Task: estimate the DFT-HSE06 result for AgAu3Pb [C2/c].
Answer: calculated band gap 0.00 eV

Q: What does GW (G0W0@HSE06) give for ordered Mg0.25Hg0.75Se [Pc]?
A: The calculated band gap is 0.53 eV.